First-principles data

At the HISS level, a neutral vacancy on the C sublattice in C1 N4 V2 W3 (P3m1) (40-atom supercell) (remark: doubtful: the average over energy may be far from the value at the Fermi level itself, and can even change the other way) shows a density of states within about 0.4 eV of the Fermi energy of 0.347 states/eV per atom.
At the EAM (force field) level, Ni7 Pd1 (R-3m) shows a compression modulus of 171 GPa.
According to r²SCAN+rVV10, P substituting for Ge (site 7 of 7) in Ge7Si (Pm) (1 in 28) has a calculated energy of the lowest unoccupied state relative to the highest occupied state of 0.000 eV.
At the PET-OMAD-S (machine-learned potential) level, the (001) surface of La3Pt3P2 (Cmcm) (7.7 Å film) shows a specific surface energy of 1.03 J/m2.
At the r2SCAN level, Li-site Pb in lithium triniobate (Cm) (site fraction 1/4) shows a unit-cell parameter a of 13.12 Å, a cell parameter along the b axis of 3.844 Å, a unit-cell parameter c of 6.818 Å, a mean dopant-site bond length (CN = 4) of 2.390 Å and a relative change in mean atomic volume of 3.243 %.
According to PBEsol, neutral Cu on the Au site (site 1 of 7) in Au13 Cu3 (Amm2) (Au-rich limit, 32-atom supercell) has a formation energy of -0.11 eV.
At the PBEsol level, the Cu1 Ir1 (110) surface (P4/nmm) (t_film = 7.7 Å) shows a specific surface energy of 2.81 J/m2.
According to DD-RSH-CAM, chalcopyrite CuBSe2 has a calculated max. energy gap near EF of 2.636 eV and a calculated energy of the lowest unoccupied state relative to the highest occupied state of 2.636 eV.
At the LDA level, a sheet of Ge1 Se3 Ti1 (R-3) (2 ML) shows a net magnetic moment μ of 0.00 μ_B/atom.
According to r2SCAN, O-site N (next to 2 Al and 1 As) in aluminum arsenate (Cmmm) (site fraction 1/32) has a total spin magnetic moment of the cell of 1 Bohr magnetons and a largest atomic spin magnetic moment of 0.670 Bohr magnetons.
According to MACE-MPA-0 (machine-learned potential), Ca3 Sr1 Zn1 (Cm) has a G_VRH of 9.22 GPa, a polycrystalline Young's modulus (Hill) of 23.77 GPa, a ν (Hill average) of 0.289, a polycrystalline longitudinal elastic wave velocity vl of 3.592 km s⁻¹, a polycrystalline transverse sound velocity of 1.956 km s⁻¹ and an elastic-constant Debye temperature TD of 193.8 K.
At the HISS+SOC level, the In1 Pd1 Pt1 Sc1 (110) surface (F-43m) (t_film = 4.6 Å) shows a calculated VBM–CBM gap of 0.00 eV.
At the PBEsol level, the Co1 Ge4 La2 Pt1 (110) surface (Amm2) (t_film = 7.6 Å) shows a calculated VBM–CBM gap of 0.00 eV.
At the LDA level, a neutral vacancy on the Si sublattice in Co1 Pd1 Si1 (P4/nmm) (24-atom supercell) shows a density of states within about 0.4 eV of the Fermi energy of 0.911 states/eV per atom, a near-EF spin polarization of -29.98 %, a total spin magnetic moment of the cell of 4.785 Bohr magnetons and a largest atomic spin magnetic moment of 1.079 Bohr magnetons.
At the HSE06 level, the Bi1 C2 In1 Nb4 (11-20) surface (P-6m2) (t_film = 4.9 Å) shows a density of states within about 0.2 eV of the Fermi energy of 0.435 states/eV per atom.
According to r2SCAN, a neutral vacancy on the K sublattice (site 2 of 2) in Ca1 K2 O4 Sn1 (P2/m) (32-atom supercell) has a mean outward relaxation of the nearest neighbours around the defect of 0.043 Å and a largest displacement of a host atom of 0.243 Å.
At the HISS level, a neutral vacancy on the Zr sublattice (site 1 of 2) in zirconia (C2/m) (36-atom supercell) shows a calculated max. energy gap near EF of 2.505 eV, a calculated energy of the lowest unoccupied state relative to the highest occupied state of 1.702 eV, a total spin magnetic moment of the cell of 4 Bohr magnetons and a largest atomic spin magnetic moment of 0.926 Bohr magnetons. When undoped ZrO2 (phase not stated) is measured, the band gap is 5.8 eV.
At the PBEsol level, Nb-site Hf (6-fold site) in Al1 Lu1 Nb2 O8 (P1) (site fraction 1/6) (remark: doubtful: it relaxed to a cell whose proportions differ from the given one's by over 8%) shows a substitution energy E_sub of 0.57 eV.
According to LDA, the Ca1 Ni4 Sb2 (100) surface (I4/mcm) (t_film = 7.6 Å) has a WF of 4.54 eV.
At the PBEsol level, the (100) surface of Ta2Sn (I4/mmm) (8.8 Å film) shows a specific surface energy of 2.36 J/m2.
According to r2SCAN, a neutral vacancy on the Y sublattice (11-fold site) in Ru1 Y8 (P-62m) (27-atom supercell) has a mean outward relaxation of the nearest neighbours around the defect of -0.061 Å and a largest displacement of a host atom of 0.232 Å.
According to PBEsol, vanadium-site Ti (next to 4 Mo, 4 Pd and 6 V) in Mo2 Pd1 V3 (P4/mmm) (site fraction 1/12) has a density of states within about 0.4 eV of the Fermi energy of 0.953 states/eV per atom.
At the HSE06 level, a neutral vacancy on the Bi sublattice in Au3 Ba1 Bi3 (P63/m) (28-atom supercell) shows a density of states within about 0.4 eV of the Fermi energy of 0.305 states/eV per atom.
According to PBEsol, the Ag1 Rh2 Sn4 (10-11) surface (R-3m) (t_film = 7.3 Å) has a WF of 4.34 eV.